{"compound": "metal-ferroelectric-metal stack of (111)-oriented Pca2_1 HfO2 and Ir(111) electrodes at zero bias", "system": "MFM stack with abrupt interfaces, single-domain FE of 6 cation layers, FCC iridium strained to the FE lattice, P counted from nonpolar cubic fluorite", "method": "PBEsol on r2SCAN+rVV10 geometries", "remark": "the same calculation in HSE06 missed its lab check", "φBn at the interface where P points from the electrode into the film [eV]": 2.13, "Schottky barrier for electrons ΦBn (P toward the contact) [eV]": 2.25, "hole Schottky barrier height with polarization pointing away from the interface [eV]": 2.23, "hole Schottky barrier height with polarization pointing toward the interface [eV]": 2.10}
{"compound": "metal-ferroelectric-metal stack of (001)-oriented P4mm PbTiO3 and Pt(001) electrodes at zero bias", "system": "17 cation planes thick, ending in PbO, fcc Pt strained to fit the film, abrupt single-domain model, with Sr in place of all the outermost cations at its top interface, polarized away from the top interface", "method": "TASK on r2SCAN+rVV10 geometries", "remark": "the same calculation in HSE06 missed its lab check", "φBn at the interface where P points from the electrode into the film [eV]": 1.95, "Schottky barrier for electrons ΦBn (P toward the contact) [eV]": 1.06, "hole Schottky barrier height with polarization pointing away from the interface [eV]": 0.58, "hole Schottky barrier height with polarization pointing toward the interface [eV]": 1.47}
{"compound": "Mo/o-Hf0.5Zr0.5O2/Mo stack in short circuit ((001)-oriented Pca2_1 film, (110)-oriented metal)", "system": "film: ordered alloy of 8 cation planes, electrodes: bcc Mo strained to the film, interfaces: abrupt, single domain, P reference: cubic fluorite, added O at top interface: 1/6 per outermost cation, P direction: away from top interface", "method": "r2SCAN+rVV10", "remark": "the same calculation in HSE06 missed its lab check", "φBn at the interface where P points from the electrode into the film [eV]": 1.46, "Schottky barrier for electrons ΦBn (P toward the contact) [eV]": 1.53, "hole Schottky barrier height with polarization pointing away from the interface [eV]": 3.15, "hole Schottky barrier height with polarization pointing toward the interface [eV]": 3.07}
{"compound": "a shorted capacitor of polar (Pca21) ZrO2 (001) between CoAl(110) electrodes", "system": "8 cation planes thick, CsCl-type CoAl strained to fit the film, abrupt single-domain model, polarization counted from cubic fluorite", "method": "PBEsol on r2SCAN+rVV10 geometries", "remark": "the same calculation in HSE06 missed its lab check; the electrode is strained by up to 6.5%; sensitive to spin", "φBn at the interface where P points from the electrode into the film [eV]": 1.03, "Schottky barrier for electrons ΦBn (P toward the contact) [eV]": 1.75, "hole Schottky barrier height with polarization pointing away from the interface [eV]": 2.82, "hole Schottky barrier height with polarization pointing toward the interface [eV]": 2.11}
{"compound": "short-circuited capacitor of tetragonal P4mm PbTiO3(001) with Ir-terminated IrAl(001) electrodes", "system": "17 cation layers, TiO2-terminated, CsCl-type IrAl strained to match the film, abrupt interfaces, single domain", "method": "LDA on r2SCAN+rVV10 geometries", "remark": "the same calculation in HSE06 missed its lab check; the electrode is strained by up to 8.3%; carriers spilled into the film in r2SCAN+rVV10, so barriers and fields reflect a pinned band edge, not the interface", "φBn at the interface where P points from the electrode into the film [eV]": 0.49, "Schottky barrier for electrons ΦBn (P toward the contact) [eV]": -0.25, "hole Schottky barrier height with polarization pointing away from the interface [eV]": 1.12, "hole Schottky barrier height with polarization pointing toward the interface [eV]": 1.86}
{"compound": "shorted thin-film capacitor of wurtzite-structured Al0.75Sc0.25N(0001) with Ta-terminated TaC(111) as top and bottom electrodes", "system": "thickness = 8 cation planes, lower-concentration cation in ordered zigzag chains, misfit strain applied to the rock-salt TaC electrodes, abrupt interfaces and a single domain assumed", "method": "r2SCAN+rVV10", "remark": "the same calculation in HSE06 missed its lab check", "φBn at the interface where P points from the electrode into the film [eV]": 1.65, "Schottky barrier for electrons ΦBn (P toward the contact) [eV]": 0.73, "hole Schottky barrier height with polarization pointing away from the interface [eV]": 2.33, "hole Schottky barrier height with polarization pointing toward the interface [eV]": 3.25}
{"compound": "a shorted capacitor of wurtzite Zn0.67Mg0.33O (0001) between Ta-ended TaN(111) electrodes", "system": "8 cation planes thick, ordered alloy with zigzag chains of the rarer cation, rock-salt TaN strained to fit the film, single domain", "method": "LDA on r2SCAN+rVV10 geometries", "remark": "the same calculation in HSE06 missed its lab check; an interface reacted; carriers spilled into the film in r2SCAN+rVV10, so barriers and fields reflect a pinned band edge, not the interface", "φBn at the interface where P points from the electrode into the film [eV]": -0.22, "Schottky barrier for electrons ΦBn (P toward the contact) [eV]": -0.61, "hole Schottky barrier height with polarization pointing away from the interface [eV]": 1.89, "hole Schottky barrier height with polarization pointing toward the interface [eV]": 2.27}
{"compound": "SrRuO3/t-PbTiO3 (P4mm)/SrRuO3 (001) junction with RuO2-terminated electrodes at zero bias (short circuit)", "system": "17 cation layers, PbO-terminated, -3% biaxial strain, cubic perovskite SrRuO3 strained to match the film, abrupt interfaces, single domain", "method": "spin-polarized r2SCAN+rVV10 on geometries relaxed without spin", "remark": "the same calculation in HSE06 missed its lab check; sensitive to spin; carriers spilled into the film in r2SCAN+rVV10, so barriers and fields reflect a pinned band edge, not the interface", "φBn at the interface where P points from the electrode into the film [eV]": 1.59, "Schottky barrier for electrons ΦBn (P toward the contact) [eV]": -0.25, "hole Schottky barrier height with polarization pointing away from the interface [eV]": 0.48, "hole Schottky barrier height with polarization pointing toward the interface [eV]": 2.31}
{"compound": "(111)-oriented polar orthorhombic HfO2 (space group Pca2_1) between short-circuited tungsten-terminated WN(0001) electrodes", "system": "6 cation monolayers, single-domain state, abrupt contacts to NiAs-type WN strained onto the film, P defined relative to centrosymmetric cubic fluorite", "method": "PBEsol with a finer k-mesh on r2SCAN+rVV10 geometries", "remark": "the same calculation in HSE06 missed its lab check; the electrode is strained by up to 5.0%", "φBn at the interface where P points from the electrode into the film [eV]": 1.39, "Schottky barrier for electrons ΦBn (P toward the contact) [eV]": 2.04, "hole Schottky barrier height with polarization pointing away from the interface [eV]": 2.97, "hole Schottky barrier height with polarization pointing toward the interface [eV]": 2.32}
{"compound": "wurtzite AlN(0001) thin-film capacitor with its top and bottom Ta(111) electrodes shorted together", "system": "8-cation-layer monodomain film, abrupt interfaces, body-centered cubic tantalum strained to match", "method": "HSE06 band edges on the r2SCAN+rVV10 line-up", "remark": "this method missed its lab check; an electrode reconstructed", "φBn at the interface where P points from the electrode into the film [eV]": 2.61, "Schottky barrier for electrons ΦBn (P toward the contact) [eV]": 2.71, "hole Schottky barrier height with polarization pointing away from the interface [eV]": 3.06, "hole Schottky barrier height with polarization pointing toward the interface [eV]": 2.97}
{"compound": "Co(0001)/w-Al0.75Sc0.25N(0001)/Co(0001) junction in short circuit", "system": "8 cation planes across the film, ordered cation sublattice with zigzag chains of the minority species, film's in-plane lattice imposed on hcp Co, abrupt interfaces and a single domain assumed", "method": "HSE06 band edges on the r2SCAN+rVV10 line-up", "remark": "this method missed its lab check; an electrode reconstructed", "φBn at the interface where P points from the electrode into the film [eV]": 2.32, "Schottky barrier for electrons ΦBn (P toward the contact) [eV]": 2.66, "hole Schottky barrier height with polarization pointing away from the interface [eV]": 2.75, "hole Schottky barrier height with polarization pointing toward the interface [eV]": 2.41}
{"compound": "a shorted capacitor of polar (Pca21) ZrO2 (001) between Ni-ended NiSi2(001) electrodes", "system": "8 cation planes thick, fluorite-type NiSi2 strained to fit the film, abrupt single-domain model, polarization counted from cubic fluorite", "method": "LDA on r2SCAN+rVV10 geometries", "remark": "the same calculation in HSE06 missed its lab check; the electrode is strained by up to 5.8%", "φBn at the interface where P points from the electrode into the film [eV]": 2.03, "Schottky barrier for electrons ΦBn (P toward the contact) [eV]": 2.18, "hole Schottky barrier height with polarization pointing away from the interface [eV]": 1.75, "hole Schottky barrier height with polarization pointing toward the interface [eV]": 1.60}
{"compound": "short-circuited capacitor of tetragonal P4mm KNbO3(001) with Ir-terminated IrAl(001) electrodes", "system": "17 cation layers, NbO2-terminated, CsCl-type IrAl strained to match the film, abrupt interfaces, single domain", "method": "PBEsol on r2SCAN+rVV10 geometries", "remark": "the same calculation in HSE06 missed its lab check; the electrode is strained by up to 6.1%; sensitive to the k-mesh; carriers spilled into the film in r2SCAN+rVV10, so barriers and fields reflect a pinned band edge, not the interface", "φBn at the interface where P points from the electrode into the film [eV]": 0.06, "Schottky barrier for electrons ΦBn (P toward the contact) [eV]": -0.55, "hole Schottky barrier height with polarization pointing away from the interface [eV]": 1.49, "hole Schottky barrier height with polarization pointing toward the interface [eV]": 2.09}
{"compound": "a shorted capacitor of monoclinic (P21/c) ZrO2 (001) between Ti-ended TiN(111) electrodes", "system": "8 cation planes thick, clamped to the polar phase's lattice, twofold axis a along the polar phase's long axis, rock-salt TiN strained to fit the film, abrupt single-domain model", "method": "PBEsol on r2SCAN+rVV10 geometries", "remark": "the same calculation in HSE06 missed its lab check", "electron barrier height averaged over both interfaces [eV]": 0.32, "hole Schottky barrier φp (top and bottom interface average) [eV]": 3.38}
{"compound": "Zr(0001)/w-Al0.67Sc0.33N(0001)/Zr(0001) junction in short circuit", "system": "hcp zirconium contacts strained to fit a film 8 cation layers thick, ordered alloy with the less common cation in zigzag chains, single polarization domain", "method": "r2SCAN+rVV10", "remark": "the same calculation in HSE06 missed its lab check; an interface reacted", "φBn at the interface where P points from the electrode into the film [eV]": 0.31, "Schottky barrier for electrons ΦBn (P toward the contact) [eV]": 0.34, "hole Schottky barrier height with polarization pointing away from the interface [eV]": 2.92, "hole Schottky barrier height with polarization pointing toward the interface [eV]": 2.90}
{"compound": "SrMoO3/t-PbZr0.5Ti0.5O3 (P4mm)/SrMoO3 (001) junction with MoO2-terminated electrodes at zero bias (short circuit)", "system": "17 cation planes thick, ending in PbO, ordered alloy, cubic perovskite SrMoO3 strained to fit the film, abrupt single-domain model", "method": "TASK on r2SCAN+rVV10 geometries", "remark": "the same calculation in HSE06 missed its lab check; sensitive to spin; carriers spilled into the film in r2SCAN+rVV10, so barriers and fields reflect a pinned band edge, not the interface", "φBn at the interface where P points from the electrode into the film [eV]": 1.05, "Schottky barrier for electrons ΦBn (P toward the contact) [eV]": -0.47, "hole Schottky barrier height with polarization pointing away from the interface [eV]": 2.37, "hole Schottky barrier height with polarization pointing toward the interface [eV]": 3.89}
{"compound": "(001)-oriented polar orthorhombic Hf0.5Zr0.5O2 (space group Pca2_1) between short-circuited titanium-terminated TiN(111) electrodes", "system": "monodomain ordered-alloy film 8 cation layers thick, rock-salt TiN strained into registry with it, atomically sharp interfaces, cubic fluorite taken as zero polarization, N added to the top interface at 1/2 per outermost cation, P_down state (away from the top electrode)", "method": "LDA on r2SCAN+rVV10 geometries", "remark": "the same calculation in HSE06 missed its lab check; the film became distorted at an interface", "φBn at the interface where P points from the electrode into the film [eV]": 0.96, "Schottky barrier for electrons ΦBn (P toward the contact) [eV]": 0.39, "hole Schottky barrier height with polarization pointing away from the interface [eV]": 3.00, "hole Schottky barrier height with polarization pointing toward the interface [eV]": 3.57}
{"compound": "wurtzite GaN(0001) sandwiched between short-circuited Mo-terminated MoN(0001) electrodes", "system": "8 cation planes thick, NiAs-type MoN strained to fit the film, single domain", "method": "PBEsol with a finer k-mesh on r2SCAN+rVV10 geometries", "remark": "the same calculation in HSE06 missed its lab check; an interface reacted; carriers spilled into the film in r2SCAN+rVV10, so barriers and fields reflect a pinned band edge, not the interface; in GaN, electron barriers came out too high and hole barriers too low", "φBn at the interface where P points from the electrode into the film [eV]": -0.33, "Schottky barrier for electrons ΦBn (P toward the contact) [eV]": 0.20, "hole Schottky barrier height with polarization pointing away from the interface [eV]": 2.22, "hole Schottky barrier height with polarization pointing toward the interface [eV]": 1.69}
{"compound": "(001)-oriented polar orthorhombic HfO2 (space group Pca2_1) between short-circuited tantalum-terminated TaC(111) electrodes", "system": "film thickness 8 cation planes, misfit strain taken up by rock-salt TaC, sharp interfaces, no domain walls, P measured from cubic fluorite", "method": "LDA on r2SCAN+rVV10 geometries", "remark": "the same calculation in HSE06 missed its lab check", "φBn at the interface where P points from the electrode into the film [eV]": 1.10, "Schottky barrier for electrons ΦBn (P toward the contact) [eV]": 1.67, "hole Schottky barrier height with polarization pointing away from the interface [eV]": 3.24, "hole Schottky barrier height with polarization pointing toward the interface [eV]": 2.67}
{"compound": "shorted thin-film capacitor of wurtzite-structured Al0.67Sc0.33N(0001) with Ti-terminated TiN(111) as top and bottom electrodes", "system": "8 cation planes thick, ordered alloy with zigzag chains of the rarer cation, rock-salt TiN strained to fit the film, abrupt single-domain model, with 2/3 N added for each outermost cation at its top interface, polarized toward the top interface", "method": "HSE06 band edges on the r2SCAN+rVV10 line-up", "remark": "this method missed its lab check; the electrode is strained by up to 5.6%", "φBn at the interface where P points from the electrode into the film [eV]": 0.96, "Schottky barrier for electrons ΦBn (P toward the contact) [eV]": 2.10, "hole Schottky barrier height with polarization pointing away from the interface [eV]": 3.29, "hole Schottky barrier height with polarization pointing toward the interface [eV]": 2.15}
{"compound": "short-circuited capacitor of tetragonal P4mm PbTiO3(001) with Rh-terminated RhAl(001) electrodes", "system": "17 cation layers, PbO-terminated, CsCl-type RhAl strained to match the film, abrupt interfaces, single domain", "method": "HSE06 band edges on the r2SCAN+rVV10 line-up", "remark": "this method missed its lab check; the electrode is strained by up to 7.8%", "φBn at the interface where P points from the electrode into the film [eV]": 1.35, "Schottky barrier for electrons ΦBn (P toward the contact) [eV]": 1.10, "hole Schottky barrier height with polarization pointing away from the interface [eV]": 1.58, "hole Schottky barrier height with polarization pointing toward the interface [eV]": 1.84}
{"compound": "metal-ferroelectric-metal stack of (001)-oriented P4mm BaTiO3 and V(001) electrodes at zero bias", "system": "17 cation planes thick, ending in BaO, bcc V strained to fit the film, abrupt single-domain model, polarity named as it started", "method": "PBEsol on r2SCAN+rVV10 geometries", "remark": "the same calculation in HSE06 missed its lab check; the electrode is strained by up to 5.9%; the film lost most of its polarization as it relaxed; carriers spilled into the film in r2SCAN+rVV10, so barriers and fields reflect a pinned band edge, not the interface; rough, as the potential in the film isn't linear", "φBn at the interface where P points from the electrode into the film [eV]": -0.46, "Schottky barrier for electrons ΦBn (P toward the contact) [eV]": -0.48, "hole Schottky barrier height with polarization pointing away from the interface [eV]": 2.21, "hole Schottky barrier height with polarization pointing toward the interface [eV]": 2.23}
{"compound": "a shorted capacitor of tetragonal (P4mm) BaTiO3 (001) between Ir(001) electrodes", "system": "16 cation planes thick, ending in TiO2 below and BaO above, fcc Ir strained to fit the film, abrupt single-domain model, polarized toward the top interface", "method": "HSE06 band edges on the r2SCAN+rVV10 line-up", "remark": "this method missed its lab check", "φBn at the interface where P points from the electrode into the film [eV]": 0.84, "Schottky barrier for electrons ΦBn (P toward the contact) [eV]": 1.38, "hole Schottky barrier height with polarization pointing away from the interface [eV]": 2.51, "hole Schottky barrier height with polarization pointing toward the interface [eV]": 1.97}
{"compound": "SrRuO3/t-BaTiO3 (P4mm)/SrRuO3 (001) junction with SrO-terminated electrodes at zero bias (short circuit)", "system": "9 cation planes thick, ending in TiO2, cubic perovskite SrRuO3 strained to fit the film, abrupt single-domain model, polarity named as it started", "method": "RPBE on r2SCAN+rVV10 geometries", "remark": "the same calculation in HSE06 missed its lab check; the film is so thin that its interfaces distort its middle; the film lost most of its polarization as it relaxed", "φBn at the interface where P points from the electrode into the film [eV]": 0.59, "Schottky barrier for electrons ΦBn (P toward the contact) [eV]": 0.52, "hole Schottky barrier height with polarization pointing away from the interface [eV]": 1.26, "hole Schottky barrier height with polarization pointing toward the interface [eV]": 1.34}